DFT results

LAK on r²SCAN geometries predicts that a Ga atom (bonded to 4 O; 3.46 Å from the defect) at interstitial H (charge +1; as a hydroxyl; nearest metals In at 2.5 Å, In at 2.7 Å, In at 2.7 Å, Zn at 2.7 Å and Ga at 2.7 Å) in InGaZnO₄ quenched into the amorphous state at 3 K ps⁻¹ (remark: such values missed their lab check; a learned potential made the glass) has a gallium-71 quadrupolar coupling C_Q of 9.3 MHz.
r²SCAN on r²SCAN+rVV10 geometries gives a Si atom (in a molecule with no bond to the surface; bonded to 3 O and C) of intact adsorbed SiPh(OMe)3 on SiO₂ (amorphous, Si-CH₃ coverage 4.1 nm⁻²) (at a coverage of 0.69/nm²) (remark: one small patch, and a learned potential made the glass) a ground-state q_Bader(Si) of 3.10 e, a Bader charge on Si in the core-hole state, including the charge of the hole of 2.98 e and an adsorbate's uptake of Bader electrons in response to core ionisation (overstates the charge transfer) of 0.05.